{"formula": "gas-phase formation of SiHClI2 and H2 from SiH2I2 and HCl by protonolysis", "xc": "transition-state theory with Eckart tunneling on PBE0-D3(BJ)//ωB97X-D3(BJ)", "remark": "the same calculation in ωB97M-V missed its lab check on rates", "log10 k at 100 °C (high-pressure limit, k in cm³ molecule⁻¹ s⁻¹)": -32.3, "log10 k at 200 °C (high-pressure limit, k in cm³ molecule⁻¹ s⁻¹)": -28.2, "log10 k at 300 °C (high-pressure limit, k in cm³ molecule⁻¹ s⁻¹)": -25.5, "log10 k at 400 °C (high-pressure limit, k in cm³ molecule⁻¹ s⁻¹)": -23.5}
{"formula": "gas-phase ligand exchange MoH2Cp2 + SiH2I2 → MoHCp2I + SiH3I", "xc": "transition-state theory with Eckart tunneling on PBE0-D3(BJ)//ωB97X-D3(BJ)", "remark": "not checked against measurements; part of the path wasn't followed, so the barrier may be higher", "log10 k at 100 °C (high-pressure limit, k in cm³ molecule⁻¹ s⁻¹)": -26.8, "log10 k at 200 °C (high-pressure limit, k in cm³ molecule⁻¹ s⁻¹)": -24.4, "log10 k at 300 °C (high-pressure limit, k in cm³ molecule⁻¹ s⁻¹)": -22.7, "log10 k at 400 °C (high-pressure limit, k in cm³ molecule⁻¹ s⁻¹)": -21.6}
{"formula": "gas-phase reaction Mo(MeCp)(CO)(NO) + cyclo[NHSiH2NHSiH2] → MoH(cyclo[NSiH2NHSiH2])(MeCp)(CO)(NO)", "case": "second reactant: a molecular model of a silazane ring of two Si; surface modeled: silicon nitride", "xc": "transition-state theory with Eckart tunneling on PW6B95-D3(BJ)//ωB97X-D3(BJ)", "remark": "not checked against measurements; a structure keeps a stray imaginary mode; overstated, as the saddle lies below the reactants; the pair may be trapped as a complex", "log10 k at 100 °C (high-pressure limit, k in cm³ molecule⁻¹ s⁻¹)": -13.1, "log10 k at 200 °C (high-pressure limit, k in cm³ molecule⁻¹ s⁻¹)": -13.6, "log10 k at 300 °C (high-pressure limit, k in cm³ molecule⁻¹ s⁻¹)": -13.8, "log10 k at 400 °C (high-pressure limit, k in cm³ molecule⁻¹ s⁻¹)": -14.0}
{"formula": "gas-phase reaction between HfCl4 and SiCl3 yielding HfCl3 and SiCl4 by abstraction", "xc": "transition-state theory with Eckart tunneling on PW6B95-D3(BJ)//ωB97X-D3(BJ)", "remark": "not checked against measurements; strong spin-orbit coupling is left out", "log10 k at 100 °C (high-pressure limit, k in cm³ molecule⁻¹ s⁻¹)": -18.4, "log10 k at 200 °C (high-pressure limit, k in cm³ molecule⁻¹ s⁻¹)": -17.6, "log10 k at 300 °C (high-pressure limit, k in cm³ molecule⁻¹ s⁻¹)": -17.1, "log10 k at 400 °C (high-pressure limit, k in cm³ molecule⁻¹ s⁻¹)": -16.8}
{"formula": "homogeneous gas reaction in which TiF4 and SiCl4 swap ligands to yield TiClF3 and SiCl3F", "xc": "transition-state theory with Eckart tunneling on CCSD(T)//ωB97X-D3(BJ)", "remark": "not checked against measurements; its basis overbinds saddles with such heavy atoms, so the barrier is probably too low", "log10 k at 100 °C (high-pressure limit, k in cm³ molecule⁻¹ s⁻¹)": -25.0, "log10 k at 200 °C (high-pressure limit, k in cm³ molecule⁻¹ s⁻¹)": -22.7, "log10 k at 300 °C (high-pressure limit, k in cm³ molecule⁻¹ s⁻¹)": -21.2, "log10 k at 400 °C (high-pressure limit, k in cm³ molecule⁻¹ s⁻¹)": -20.1}
{"formula": "gas-phase formation of MoO(CH3O)F3 and HF from MoOF4 and CH3OH by protonolysis", "xc": "transition-state theory with Eckart tunneling on ωB97M-V//ωB97X-D3(BJ)", "remark": "this method missed its lab check on rates", "log10 k at 100 °C (high-pressure limit, k in cm³ molecule⁻¹ s⁻¹)": -15.3, "log10 k at 200 °C (high-pressure limit, k in cm³ molecule⁻¹ s⁻¹)": -15.0, "log10 k at 300 °C (high-pressure limit, k in cm³ molecule⁻¹ s⁻¹)": -14.8, "log10 k at 400 °C (high-pressure limit, k in cm³ molecule⁻¹ s⁻¹)": -14.6}
{"formula": "formation of OsO2(CH3O)(OH) from OsO4 and CH4 via gas-phase addition", "xc": "transition-state theory with Eckart tunneling on ωB97M-V//ωB97X-D3(BJ)", "remark": "not checked against measurements; may be far slower at low pressure", "log10 k at 100 °C (high-pressure limit, k in cm³ molecule⁻¹ s⁻¹)": -37.1, "log10 k at 200 °C (high-pressure limit, k in cm³ molecule⁻¹ s⁻¹)": -32.0, "log10 k at 300 °C (high-pressure limit, k in cm³ molecule⁻¹ s⁻¹)": -28.5, "log10 k at 400 °C (high-pressure limit, k in cm³ molecule⁻¹ s⁻¹)": -26.0}
{"formula": "gas-phase abstraction Pt(CH3)2(cod) + H → Pt(cyclo[CH2CH2CHCHCH2CHCHCH])(CH3)2 + H2", "case": "cod: 1,5-cyclooctadiene", "xc": "transition-state theory with Eckart tunneling on r²SCAN-D4//ωB97X-D3(BJ)", "remark": "not checked against measurements", "log10 k at 100 °C (high-pressure limit, k in cm³ molecule⁻¹ s⁻¹)": -9.2, "log10 k at 200 °C (high-pressure limit, k in cm³ molecule⁻¹ s⁻¹)": -9.4, "log10 k at 300 °C (high-pressure limit, k in cm³ molecule⁻¹ s⁻¹)": -9.5, "log10 k at 400 °C (high-pressure limit, k in cm³ molecule⁻¹ s⁻¹)": -9.6}
{"formula": "gas-phase reaction WCl5 + Si(OOH)(OSiH3)3 → W(OOSi(OSiH3)3)Cl4 + HCl", "case": "second reactant: a molecular model of a hydroperoxide; surface modeled: silica", "xc": "transition-state theory with Eckart tunneling on ωB97M-V//ωB97X-D3(BJ)", "remark": "not checked against measurements; strong spin-orbit coupling is left out", "log10 k at 100 °C (high-pressure limit, k in cm³ molecule⁻¹ s⁻¹)": -17.2, "log10 k at 200 °C (high-pressure limit, k in cm³ molecule⁻¹ s⁻¹)": -17.1, "log10 k at 300 °C (high-pressure limit, k in cm³ molecule⁻¹ s⁻¹)": -16.9, "log10 k at 400 °C (high-pressure limit, k in cm³ molecule⁻¹ s⁻¹)": -16.8}
{"formula": "the gas-phase ligand exchange Si(CH3)3(N(CH3)2) + Zn(C2H5)2 → Si(CH2CH3)(CH3)3 + Zn(N(CH3)2)(C2H5)", "xc": "transition-state theory with Eckart tunneling on PBE0-D3(BJ)//ωB97X-D3(BJ)", "remark": "not checked against measurements", "log10 k at 100 °C (high-pressure limit, k in cm³ molecule⁻¹ s⁻¹)": -35.4, "log10 k at 200 °C (high-pressure limit, k in cm³ molecule⁻¹ s⁻¹)": -31.6, "log10 k at 300 °C (high-pressure limit, k in cm³ molecule⁻¹ s⁻¹)": -29.1, "log10 k at 400 °C (high-pressure limit, k in cm³ molecule⁻¹ s⁻¹)": -27.3}
{"formula": "gas-phase ligand substitution of the iridium acetylacetonate complex Ir(acac)(CO)2 with BH3 yielding IrH(CO)2 and BH2OC(CH3)(CHC(CH3)(O))", "case": "acac: acetylacetonate", "xc": "transition-state theory with Eckart tunneling on ωB97M-V//ωB97X-D3(BJ)", "remark": "not checked against measurements; overstated, as the saddle lies below the reactants", "log10 k at 100 °C (high-pressure limit, k in cm³ molecule⁻¹ s⁻¹)": -10.7, "log10 k at 200 °C (high-pressure limit, k in cm³ molecule⁻¹ s⁻¹)": -11.3, "log10 k at 300 °C (high-pressure limit, k in cm³ molecule⁻¹ s⁻¹)": -11.6, "log10 k at 400 °C (high-pressure limit, k in cm³ molecule⁻¹ s⁻¹)": -11.8}
{"formula": "gas-phase formation of Zn(CH3)Cl and CH4 from Zn(CH3)2 and HCl by protonolysis", "xc": "transition-state theory with Eckart tunneling on ωB97M-V//ωB97X-D3(BJ)", "remark": "this method missed its lab check on rates", "log10 k at 100 °C (high-pressure limit, k in cm³ molecule⁻¹ s⁻¹)": -17.3, "log10 k at 200 °C (high-pressure limit, k in cm³ molecule⁻¹ s⁻¹)": -16.3, "log10 k at 300 °C (high-pressure limit, k in cm³ molecule⁻¹ s⁻¹)": -15.5, "log10 k at 400 °C (high-pressure limit, k in cm³ molecule⁻¹ s⁻¹)": -15.0}